DFT results

an optimally tuned hybrid with spin-orbit coupling run on MgAgAs-type TiPtGe finished: calculated electronic band gap = 1.3 eV
r2SCANh run on MgCdGa4S8 in P-4 finished: calculated electronic band gap = 3.6 eV
r2SCAN, from the Fermi surface run on delta-molybdenum mononitride in P63mc finished: mean plasma frequency = 3.37 eV
r2SCAN run on Ti2O(PO4)2 in C2/m finished: clamped-ion permittivity ε∞ computed with the r2SCAN functional = 4.20
r2SCAN+rVV10 run on Li2Tl2GeTe4 in Fmm2 finished: volume per atom = 29 Å³/atom
Boltzmann equation in r2SCAN+U run on magnesium gallium chromium oxide MgGaCrO4 in P4122 finished: off-diagonal share of the phonon thermal conductivity at 300 K in an r2SCAN+U BTE calculation = 1.12 %, r2SCAN+U BTE mode-averaged phonon linewidth normalized by frequency at 300 K = 0.50 %
PBEsol run on Ti-Au-In compound Ti6AuIn in Pm-3, (221)-oriented surface finished: work function Φ = 3.7 eV
r2SCAN run on lead osmium oxide Pb4Os6O19 in I23 finished: shear elastic modulus = 51 GPa, Young's modulus E = 136 GPa
r2SCAN run on Y-Mn-Co compound Y2Mn5Co12 in R3m finished: bulk modulus B = 125 GPa
r2SCAN run on Rh4Si3As in Pm finished: formation energy per atom = -0.8 eV atom⁻¹
HSE06 run on gadolinium zirconium oxide Gd2ZrO5 in Cmcm finished: calculated Eg (direct) = 5.59 eV, calculated E_gap with SO coupling = 5.46 eV
r2SCAN run on LaPd2Si in Cmcm finished: net magnetization = 0.0 Bohr magnetons per atom
HSE06 run on Al2SiSe in I-42d finished: net magnetization = 0.0 Bohr magnetons per atom
DD-RSH-CAM with spin-orbit coupling run on Cs2GeSe3 in C2/m finished: calculated electronic band gap = 3.7 eV
r2SCAN run on Ta-Sn compound TaSn2 in Fddd finished: bulk modulus B = 112 GPa
r2SCAN, intrinsic part, bands filled at 300 K run on Ru-Rh compound RuRh4 in R-3m finished: r2SCAN spin Hall conductivity with spin polarization parallel to the spin current = 134 ħ/e S/cm, spin Hall conductivity σSH from the r2SCAN meta-GGA = 748 ħ/e S/cm